Hf₂InN (P6₃/mmc), W atom occupying a Hf lattice site (W_Hf), sublattice concentration 1/16 by PET-OMAD-S (machine-learned potential) => substitutional energy 2.57 eV
Ca₃CrN₃ (Cmcm), (001) slab, 12.5 Å thin film by HSE06 => calculated band gap 1.14 eV
SrYPb₆ (Fm3̄m), Ag atom occupying a Pb lattice site (Ag_Pb), sublattice concentration 1/24 by r2SCAN => a-axis lattice constant 9.811 Å, average distance from the dopant site to its 12 nearest neighbors 3.412 Å, relative change in mean atomic volume -1.286 %
Co5Ni (P-62m) by PBEsol => density of states N(E) averaged over approximately E_F ± 0.4 eV 0.928 states/eV per atom, spin polarization near the Fermi level -51.10 %, largest local magnetic moment (spin contribution) 1.656 μB
ordered Cd₀.₆Zn₀.₄Se₀.₂Te₀.₈ (I4̄m2), (100) slab, 4.4 Å thin film by HSE06 => ionization energy 5.74 eV
CsK₂At₃ (P3̄m1), (101̄0) slab, 13.5 Å thin film by LDA (remark: doubtful: it includes the strain energy of another functional's geometry) => specific surface energy 0.27 J/m^2
Rh₂Ir₃Pt₃ (C222) by r2SCAN => polycrystalline transverse sound velocity 2.820 km/s, θ_D from elastic constants 384.4 K
Mo₂Cr (P3̄m1), (0001) slab, 7.9 Å thin film by PBEsol => workfunction 4.03 eV
SrCuIn₃ (I4mm), Ba atom occupying a Sr lattice site (Ba_Sr), sublattice concentration 1/5 by HSE06 => substitutional energy -0.13 eV
MAX-phase Ti₂GaC, Ag atom occupying a Ti lattice site (Ag_Ti), sublattice concentration 1/16 by MS1 (remark: doubtful: it includes the strain energy of another functional's geometry) => substitutional energy 3.94 eV
Ag₂ZnSiO₄ (Pc), Ni atom occupying a Si lattice site (Ni_Si), sublattice concentration 1/4 by AK13 => total magnetization of the cell 4 μB, largest local magnetic moment (spin contribution) 1.916 μB
Fe2B2O5 (P-1), neutral Fe-on-B antisite (site 1 of 2), 36-atom cell, from the pure elements by LDA (remark: doubtful: it includes the strain energy of another functional's geometry) => defect formation energy 4.84 eV
WGe2 (I4/mmm), Ag substituting for W, 1 in 9 by r2SCAN+rVV10 => substitutional energy 2.25 eV
MoNi2Zn (P4/mmm), (110) surface, 7.4 Å film by HSE06 => density of states N(E) averaged over approximately E_F ± 0.2 eV 0.419 states/eV per atom
Ta2TiNb3Mo10 (Amm2) by HSE06 => density of states N(E) averaged over approximately E_F ± 0.4 eV 0.550 states/eV per atom, mixing energy relative to TaNb₂Mo₅ and TaTi₂Mo₅ in the I4/mmm structure -6.303 meV/atom
MgSnSi₂O₆ (R3) by HSEsol (remark: doubtful) => electron effective mass 1.34 mₑ
LuCuAl (P6̄2m) by r2SCAN => formation energy from the elements -0.51 eV per atom
chalcopyrite AgGaSe2 (I-42d), Cd substituting for Ag, 1 in 10 by PBEsol => calculated gap between the highest occupied and lowest unoccupied levels 0.000 eV
Au₂CuSn (R3m) by HISS => second-order elastic constant C33 139.0 GPa, second-order elastic constant C44 3.21 GPa, Poisson's ratio (Hill) 0.454
KP2BiSe6 (P21), Ge substituting for Bi, 1 in 4 by HSE06 (remark: doubtful: the result may have an error that comes from the set-up or the analysis) => average distance from the dopant site to its 9 nearest neighbors 3.169 Å
PtCu6 (R-3m), (10-11) surface, 6.9 Å film by r2SCAN => workfunction 4.39 eV
Hf₂Ni₂Sn (P4₂/mnm), (100) slab, 10.5 Å thin film by r2SCAN+rVV10 (remark: doubtful: it includes the strain energy of another functional's geometry) => specific surface energy 2.33 J/m^2
moissanite-6H (SiC), Pd atom occupying a Si lattice site (Pd_Si) (site 3 of 3), sublattice concentration 1/24 by optB88-vdW (remark: doubtful: it includes the strain energy of another functional's geometry) => substitutional energy 4.79 eV
FeCo₆Ni₂, (001)-cut slab, thickness t ≈ 10 Å (ordered-cell indices) by HSE06 => workfunction 3.90 eV
ZrRuPdGa (I4̄m2), neutral Ru-on-Ga antisite (Ru_Ga), 32-atom host supercell by HSE06 => density of states N(E) averaged over approximately E_F ± 0.4 eV 0.298 states/eV per atom
Nb₂TaMo₆ (C2/m) by PET-OMat-S (machine-learned potential) => θ_D from elastic constants 368.2 K
Zr₄RuPd (P4/mmm), neutral Pd vacancy (V_Pd), 24-atom host supercell by r2SCAN+SOC => density of states N(E) averaged over approximately E_F ± 0.4 eV 0.818 states/eV per atom
InGa3Se3S (Pm), sheet, 2 layers by HSE06+D3 => cleavage energy E_cl 0.21 J/m^2
PtSn2 (P21/c), (010) surface, 13.1 Å film by r2SCAN+SOC => calculated band gap 0.00 eV
Ag₄Hg₂Ge₂PS₇ (Cm), large pair separation by r2SCAN => pairwise interaction energy ΔE_int (positive = repulsive) -0.021 eV
CoCu₄ (R3̄m) by MEAM (force field) => volume 11.7 Å3/atom
La₅Pb₃S (P6₃/mcm) by r2SCAN => density of states N(E) averaged over approximately E_F ± 0.4 eV 0.619 states/eV per atom